Computed values

| Formula | Symmetry | Case | Functional | Remark | Result |
|---|---|---|---|---|---|
| alpha-quartz SiO2 | P3221 | Ge on Si's site next to interstitial O, charge +1, spin 1/2, about C1 symmetry, nucleus: O with 1 O at 1.31 Å and 1 Ge at 1.93 Å, part of the defect and with the most spin | DD-PBE0 on HSE06 geometries | - | isotropic part of the ¹⁷O hyperfine tensor -65.3 MHz; b(¹⁷O) in A∥ = a + 2b -94.3 MHz; net unpaired spin inside the atomic Voronoi polyhedron 0.522 electrons |
| HfO2 | Pca21 | C on O's site, charge +3, spin 1/2, on the O site with 4 Hf at a mean 2.18 Å, about C1 symmetry, nucleus: O with 4 Hf at 2.11 to 2.33 Å, 2.71 Å from the atom with the most spin | DD-PBE0 on HSE06 geometries | the electron may be partly the host's own | isotropic part of the ¹⁷O hyperfine tensor -19.4 MHz; b(¹⁷O) in A∥ = a + 2b -5.70 MHz; eQV_zz/h at the ¹⁷O nucleus -0.79 MHz; net unpaired spin inside the atomic Voronoi polyhedron 0.039 electrons |